## Ba2TiS4 in Pnma
r2SCAN+rVV10 results
slope of Eg versus pressure: -15.4 meV/GPa
calculated ∂Eg/∂(ln V): 0.57 eV
calculated rate of change of the minimum vertical gap with the natural logarithm of volume: 0.57 eV
bulk modulus (K): 36.9 GPa

## BaMn2V2O8 in R-3
r2SCAN+U results
slope of Eg versus pressure: -20.2 meV/GPa
calculated ∂Eg/∂(ln V): 1.31 eV
calculated rate of change of the minimum vertical gap with the natural logarithm of volume: 1.30 eV
relative change in magnetic moment per unit volumetric strain, (dM/M)/(dV/V): 0.06
bulk modulus (K): 65.2 GPa

## triclinic C₁₆H₁₂N₂O in P1
r2SCAN+rVV10 results
slope of Eg versus pressure: -59.8 meV/GPa
calculated ∂Eg/∂(ln V): 0.61 eV
calculated rate of change of the minimum vertical gap with the natural logarithm of volume: 0.58 eV
bulk modulus (K): 10.2 GPa

## Ti2SnO6 in P-31m
r²SCAN results
slope of Eg versus pressure: 13.9 meV/GPa
calculated ∂Eg/∂(ln V): -3.04 eV
calculated rate of change of the minimum vertical gap with the natural logarithm of volume: -3.91 eV
bulk modulus (K): 219 GPa